crystal, symmetry, system, method, result
half-Heusler ZrPdSn, -, +1.5% isotropic strain within the (111) plane, PBE, "energy difference ΔE with respect to the unstrained lattice 6.528 meV per atom; average in-plane normal stress (+ tensile, − compressive) 3.139 GPa"
As2 Ga3 In1 Sb2, "Pm, no. 6", "+3.38% shear, axes [001] and [010]", SevenNet-0 (machine-learned potential), energy difference ΔE with respect to the unstrained lattice 1.815 meV per atom; shear stress 0.600 GPa
Ge7 Si2 Sn1, "R3m, no. 160", +1.5% isotropic strain within the (0001) plane, PBE, "energy difference ΔE with respect to the unstrained lattice 4.292 meV per atom; average in-plane normal stress (+ tensile, − compressive) 2.000 GPa"
4H-SnSe2, P63mc, "-4.5% biaxial strain in the (0001) plane, other dimensions held", PBE+D3(BJ), "energy difference ΔE with respect to the unstrained lattice 47.98 meV per atom; average in-plane normal stress (+ tensile, − compressive) -7.380 GPa"
PbGeO3, Pm-3m, +1% uniaxial strain along [001], PBEsol, "energy difference ΔE with respect to the unstrained lattice 0.644 meV per atom; uniaxial stress (+ tensile, − compressive) 1.896 GPa"
MgScAlO4 (magnesium scandium aluminum oxide), "R3m, no. 160", +1.5% isotropic strain within the (0001) plane, MACE-MPA-0 (machine-learned potential), "energy difference ΔE with respect to the unstrained lattice 4.532 meV per atom; average in-plane normal stress (+ tensile, − compressive) 4.232 GPa"
Ba2ZrTiO6 (barium zirconium titanium oxide), "Pmm2, no. 25", under uniaxial strain of +1.5% in the [001] direction, PET-MAD-S 1.6 (machine-learned potential), "energy difference ΔE with respect to the unstrained lattice 1.676 meV per atom; uniaxial stress (+ tensile, − compressive) 2.453 GPa"
intermetallic CoFe, "Cm, no. 8", under uniaxial strain of +0.8% in the [100] direction, MEAM (force field), "energy difference ΔE with respect to the unstrained lattice 0.272 meV per atom; uniaxial stress (+ tensile, − compressive) 0.928 GPa"
Ge5 N8 Si1, "Pm, no. 6", +1.5% isotropic strain within the (001) plane, r²SCAN, "energy difference ΔE with respect to the unstrained lattice 6.013 meV per atom; average in-plane normal stress (+ tensile, − compressive) 5.518 GPa"
Bi1 Sb1 Se1 Te2, "Cm, no. 8", +2% isotropic strain within the (001) plane, PET-MAD-S 1.6+D3(BJ) (machine-learned potential), "energy difference ΔE with respect to the unstrained lattice 3.192 meV per atom; average in-plane normal stress (+ tensile, − compressive) 0.779 GPa"
kieserite-type MgH2SeO5, C2/c, +3% uniaxial strain along [010], PET-OMat-S (machine-learned potential), "energy difference ΔE with respect to the unstrained lattice 1.857 meV per atom; uniaxial stress (+ tensile, − compressive) 1.746 GPa"
RbLaTiO4 (rubidium lanthanum titanium oxide), "I4mm, no. 107", -2.4% isotropic strain within the (100) plane, PBEsol, "energy difference ΔE with respect to the unstrained lattice 8.790 meV per atom; average in-plane normal stress (+ tensile, − compressive) -3.503 GPa"
4H-ZnS, -, +1.6% isotropic strain within the (10-10) plane, Stillinger-Weber (force field), "energy difference ΔE with respect to the unstrained lattice 2.880 meV per atom; average in-plane normal stress (+ tensile, − compressive) 1.470 GPa"
HfZrTi2O8 (hafnium zirconium titanium oxide), "Pm, no. 6", +2% isotropic strain within the (001) plane, MACE-MPA-0+D3(BJ) (machine-learned potential), "energy difference ΔE with respect to the unstrained lattice 7.902 meV per atom; average in-plane normal stress (+ tensile, − compressive) 5.420 GPa"
half-Heusler YNiBi, "F-43m, no. 216", -1.5% isotropic strain within the (001) plane, r²SCAN+rVV10, "energy difference ΔE with respect to the unstrained lattice 6.871 meV per atom; average in-plane normal stress (+ tensile, − compressive) -3.425 GPa"
Ba2TiSnO6, P4/mmm, +0.5% biaxial strain in the (001) plane, PBEsol, "energy difference ΔE with respect to the unstrained lattice 0.564 meV per atom; average in-plane normal stress (+ tensile, − compressive) 1.579 GPa"